First-principles data

## monoclinic CuAu3Ge (space group P21/m)
DFT-r2SCAN results
absolute value of eQV_zz/h at the germanium nucleus: 15.2 MHz
frequency of the uppermost Ge NQR line: 2.43 MHz

## rhombohedral CaMg2Pd4Sn (space group R-3m)
DFT-r2SCAN results
absolute value of eQV_zz/h at the magnesium nucleus: 0.216 MHz
frequency of the uppermost Mg NQR line: 0.065 MHz
Vzz(Sn): -4.88 ×10²¹ V/m²
electric field gradient asymmetry η at the tin nucleus: 0.00

## tetragonal Hf4CuZn (space group P4/mmm)
DFT-r2SCAN results
absolute value of eQV_zz/h at the zinc nucleus: 4.91 MHz
frequency of the uppermost Zn NQR line: 1.47 MHz

## rhombohedral BiSb2Te4 (space group R-3m)
r2SCAN+rVV10 results
absolute value of eQV_zz/h at the antimony nucleus: 87.4 MHz
frequency of the uppermost Sb NQR line: 26.2 MHz

## BaSrFe4O8 (space group P-31m)
r2SCAN+U results
absolute value of eQV_zz/h at the strontium nucleus: 58.4 MHz
frequency of the uppermost Sr NQR line: 9.73 MHz
Vzz(Fe): 1.29 ×10²¹ V/m²
electric field gradient asymmetry η at the iron nucleus: 0.00

## C24H20AsI (space group I-4)
r2SCAN+rVV10 results
absolute value of eQV_zz/h at the iodine nucleus: 66.1 MHz
frequency of the uppermost I NQR line: 19.8 MHz

## LaTiN2 (space group P4/nmm)
DFT-r2SCAN results
absolute value of eQV_zz/h at the titanium nucleus: 11.1 MHz
frequency of the uppermost Ti NQR line: 2.38 MHz

## CrGe (space group P213)
DFT-r2SCAN results
absolute value of eQV_zz/h at the germanium nucleus: 42.4 MHz
frequency of the uppermost Ge NQR line: 6.95 MHz

## Cu2AuInS4 (space group I-42m)
DFT-r2SCAN results
absolute value of eQV_zz/h at the indium nucleus: 89.3 MHz
frequency of the uppermost In NQR line: 14.9 MHz
Vzz(S): -4.21 ×10²¹ V/m²
electric field gradient asymmetry η at the sulfur nucleus: 0.38
absolute value of eQV_zz/h at the sulfur nucleus: 7.07 MHz
frequency of the uppermost S NQR line: 3.62 MHz

## trigonal Ba3CoSb2O9 (space group P-3m1)
r2SCAN+U results
absolute value of eQV_zz/h at the antimony nucleus: 66.0 MHz
frequency of the uppermost Sb NQR line: 19.8 MHz

## hexagonal HfMn6Ga2Sn4 (space group P6/mmm)
DFT-r2SCAN results
absolute value of eQV_zz/h at the manganese nucleus: 28.0 MHz
frequency of the uppermost Mn NQR line: 8.40 MHz
Vzz(Ga): -8.02 ×10²¹ V/m²
electric field gradient asymmetry η at the gallium nucleus: 0.00
absolute value of eQV_zz/h at the gallium nucleus: 33.2 MHz
frequency of the uppermost Ga NQR line: 16.6 MHz

## tetragonal MgNiIr2B (space group P4/mmm)
DFT-r2SCAN results
absolute value of eQV_zz/h at the nickel nucleus: 9.30 MHz
frequency of the uppermost Ni NQR line: 4.65 MHz
Vzz(B): 0.55 ×10²¹ V/m²
electric field gradient asymmetry η at the boron nucleus: 0.00
absolute value of eQV_zz/h at the boron nucleus: 0.536 MHz
frequency of the uppermost B NQR line: 0.268 MHz